First-principles data

formula, symmetry, system, theory, remark, result, experiment
Li3BP2O8, P-1, holes, r2SCAN with spin–orbit coupling, "The holes are so heavy that they may hop rather than move in bands, which the calculation assumes", peak thermoelectric power factor per relaxation time at 300 K 6.6 ×10¹⁰ W/(m K² s); peak thermoelectric power factor per relaxation time at 600 K 7.4 ×10¹⁰ W/(m K² s); peak thermoelectric power factor per relaxation time at 900 K 7.3 ×10¹⁰ W/(m K² s), -
monoclinic F8 Ga2 Ti1, "C2/m, No. 12", -, r2SCAN+U, -, highest LO frequency of the IR-active modes 681 cm^-1, -
tetragonal Br1 Fe1 O3 Sr2, "P4/nmm, No. 129", temperature: 600 K, r2SCAN+U+rVV10, -, cubic anharmonic force as a percentage of the harmonic force at classical thermal displacements 23; percentage contribution of four-phonon processes to the scattering of heat-carrying phonons 16; percent of lattice heat conduction due to interband phonon tunneling 18, -
Sc7BCl12, R3, -, r2SCAN, -, root-mean-square displacement of Sc along one axis at 298 K 0.094 Å; root-mean-square displacement of B along one axis at 298 K 0.091 Å; root-mean-square displacement of Cl along one axis at 298 K 0.112 Å, -
CoSb2-type iridium pernitride, -, -, r2SCAN, -, hole Fröhlich coupling constant 0.027; electron Fröhlich coupling constant 0.057, -
eta-TiNi3, -, temperature: 600 K, r2SCAN, -, frequency at 50% cumulative lattice thermal conductivity 131 cm^-1; frequency at 90% cumulative lattice thermal conductivity 215 cm^-1, -
AlB2-type yttrium diboride, -, B 1s level, HSE06, -, binding energy below the Fermi energy 186.74 eV, -
tetragonal Al1 Cr1 O6 Sb1, "P42nm, No. 102", temperature: 600 K, r2SCAN+U, -, median mean free path of heat-carrying phonons 20 nm; median group velocity of heat-carrying phonons 4.2 km s⁻¹; median heat-carrier lifetime 4.2 ps, -
BaP8, P-1, at 300 K, r2SCAN, -, lattice contribution to the thermal conductivity 3.4 W/m-K; monoisotopic lattice thermal conductivity 3.4 W/m-K; lattice thermal conductivity κ_L for 100 nm grains 2.0 W/m-K; lattice thermal diffusivity α_L 2.2 mm²/s; constant-volume heat capacity 1.57 MJ/(m³ K); heat-capacity-weighted anharmonic linewidth (% of frequency) 0.93, -
cubic N4 Ti3 V1, "Pm-3m, No. 221", temperature: 600 K, r2SCAN, -, frequency at 50% cumulative lattice thermal conductivity 148 cm^-1; frequency at 90% cumulative lattice thermal conductivity 198 cm^-1, -
spinel zinc ferrite, -, temperature: 300 K, r2SCAN+U, -, lattice contribution to the thermal conductivity 20 W/m-K; monoisotopic lattice thermal conductivity 20 W/m-K; lattice thermal conductivity κ_L for 100 nm grains 8.3 W/m-K; lattice thermal diffusivity α_L 6.6 mm²/s; constant-volume heat capacity 2.99 MJ/(m³ K); heat-capacity-weighted anharmonic linewidth (% of frequency) 1.9, "thermal conductivity 6.28 W/(m K) (spinel, 298 K, approximate)"
cubic calcium hexafluorotitanate, "Fm-3m, No. 225", -, r2SCAN, -, ν of the strongest IR band 552 cm^-1; integrated intensity of the strongest infrared absorption band 2833 km/mol; infrared intensity sum 3783 km/mol; highest LO frequency of the IR-active modes 703 cm^-1, -
TeSe, P1, -, r2SCAN and r2SCAN+rVV10, signs depend on the cell's orientation, r32 Pockels coefficient 1.14 pm/V; r41 Pockels coefficient -1.11 pm/V; r33 Pockels coefficient -0.14 pm/V; r52 Pockels coefficient 0.10 pm/V; r51 Pockels coefficient -0.06 pm/V; r42 Pockels coefficient 0.06 pm/V, -
tetragonal Ag1 As2 Ga3 Se2, "P-4m2, No. 115", temperature: 600 K, r2SCAN, -, 50% quantile of the κ_L-weighted phonon frequency distribution for a 100 nm grain size 74 cm^-1; 90% quantile of the κ_L-weighted phonon frequency distribution for a 100 nm grain size 181 cm^-1, -
tetragonal Ag2 Cu1 Sb1 Se4, "I-42m, No. 121", holes, r2SCAN with spin–orbit coupling, "The undoped crystal's own electrons and holes change the coefficient by 10 μV/K or more up to 10²⁰ per cm³ at 300 K, up to 10²¹ at 600 K and up to 10²¹ at 900 K, and the second set's often at heavier doping and lower temperature too. Those values hang on the overlap, and on giving electrons and holes the same relaxation time. r2SCAN can close a real gap", peak thermoelectric power factor per relaxation time at 300 K 7.6 ×10¹⁰ W/(m K² s); peak thermoelectric power factor per relaxation time at 600 K 20 ×10¹⁰ W/(m K² s); peak thermoelectric power factor per relaxation time at 900 K 24 ×10¹⁰ W/(m K² s), -
hexagonal Ga1 N5 Sr6, "P63/mcm, No. 193", -, r2SCAN, -, formation enthalpy -0.76 eV/atom, -